CSe2 (Cmce) (at 3 GPa) was studied in r2SCAN+rVV10, where its calculated band-gap energy equals 1.36 eV.

B1 Mo2 (P-31m, No. 162) was studied in DFT-LDA, where its N(E) within ~0.2 eV of E_F equals 0.539 states/eV per atom.

Within r2SCAN meta-GGA, MnPt3Ni12 (P4/mmm) is found to have a compression modulus of 212 GPa.

Within DFT (PBEsol), Ga3 Ni12 Os1 (P4/mmm, No. 123) is found to have a heat of formation of -0.22 eV atom⁻¹.

Within LDA (VWN)+SOC, Lu1 Po1 (P63/mmc, No. 194) (remark: doubtful) is found to have an average Fermi velocity of 3.927 10⁵ m/s.

Within r2SCAN meta-GGA, Pd3 Si4 (C2/m, No. 12) (+1% (100) biaxial strain) is found to have a unit-cell parameter a of 11.83 Å, a lattice constant b of 3.708 Å, a cell parameter along the c axis of 5.104 Å, a density ρ of 6.435 g cm⁻³, an avg. NN distance r_NN of 2.444 Å and a smallest first-neighbour distance of palladium of 2.459 Å.

Li2 Mg1 S2 Se2 Si1 (Pm, No. 6) (Pm ordered phase, 58% dissimilar pairs) was studied in M06, where its calculated band-gap energy equals 4.52 eV.

Co6 Pd1 Pt1 (Cm, No. 8) was studied in DFT (PBEsol), where its V/N equals 11.7 Å³ per atom.

Within r2SCAN meta-GGA, Cu3 Ga2 Ni3 (Pmmm, No. 47) (under biaxial strain of +3% in the (010) plane, other dimensions fixed) is found to have an avg. NN distance r_NN of 2.544 Å, a smallest first-neighbour distance of copper of 2.549 Å and a largest Cu–ligand distance in the first coordination shell of 2.618 Å.

Pd4 Se1 (P-421c, No. 114) was studied in SevenNet-0 (machine-learned potential), where its V/N equals 16.3 Å³ per atom.

Ag1 Ga2 In1 Sc4 (R-3m, No. 166) was studied in DFT (PBEsol), where its heat of formation equals -0.51 eV atom⁻¹.

Within DFT (PBEsol), Ca1 Fe1 S6 Sc2 (R-3, No. 148) is found to have a heat of formation of -1.36 eV atom⁻¹.

Within PET-OMAD-S (machine-learned potential), Ag2 Ba1 Se2 Si1 Te2 (Fmm2, No. 42) is found to have a V/N of 28.0 Å³ per atom.

Cu2 Hg1 S2 Se2 Sn1 (Fmm2, No. 42) (+0.8% (001) biaxial strain) was studied in r2SCAN meta-GGA, where its unit-cell parameter a equals 8.153 Å, its lattice constant b equals 8.164 Å, its cell parameter along the c axis equals 11.11 Å, its density ρ equals 6.006 g cm⁻³, its avg. NN distance r_NN equals 2.397 Å and its smallest first-neighbour distance of copper equals 2.306 Å.

Within DFT (PBEsol), Ni1 Pd1 Pt2 Si4 (Pm, No. 6) (remark: doubtful: the average over energy may be far from the value at the Fermi level itself, and can even change the other way) is found to have a N(E) within ~0.2 eV of E_F of 0.273 states/eV per atom.

Within PET-OMat-S (machine-learned potential), Al1 Cr4 Cu1 Se8 (F-43m, No. 216) (under uniaxial strain of +2% in the [110] direction) is found to have an E_strained − E_unstrained of 2.281 meV/atom and an applied uniaxial stress (σ > 0 for tension) of 1.773 GPa.